Simulation summary

crystal; system; method; remark; Bader charge of N (ground state) [e]; Bader charge of N (with the core hole, counting its charge) [e]
a-Si3N4 with 4.3 NH2/nm² and 4.3 NH/nm²; "surface N atom (bonded to H and Si, and to Si of the adsorbate; 1.1 Å below the adsorbate-free surface's top heavy atom) beside intact adsorbed SiCl4, coverage 0.86 per nm²"; r²SCAN on r²SCAN+rVV10 geometries; "one small patch, and a learned potential made the glass; the surface is metastable, as it has a lower form; a bond of the surface opens"; -1.96; -1.58